DFT results

the aqueous cleavage of the Si-N bond of Si(NH2)2(OH)-NHSiH3 (a cluster model of silicon nitride) by acid hydrolysis with H3O⁺, 3 further explicit waters, etchant at 1 mol/L, associative path; ωB97M-V/SMD//B3LYP-D4 (remark: this method missed its lab check; probably overstates the barrier, as another protonated group would leave first; ωB97M-V's Si-N barriers are far below those from measured etch rates); Gibbs free energy barrier at 25 °C (largest rise from the reactants or any preceding minimum): 60.5 kJ/mol; log10 of the per-bond transition state theory rate in s⁻¹ at 25 °C in 1 M etchant: 2.2
solid In(iPr-guan)(NMe2)2, molecular crystal, space group P21/c, 4 formula units per primitive cell, hypothetical packing copied from the Ga analogue; rev-vdW-DF2 (remark: the real compound may be bridged, and far less volatile); d_avg(In–N): 2.145 Å; shortest intermolecular H···H distance: 2.19 Å; shortest intermolecular N···H distance: 2.67 Å; shortest intermolecular C···H distance: 2.84 Å; shortest intermolecular In···C distance: 4.36 Å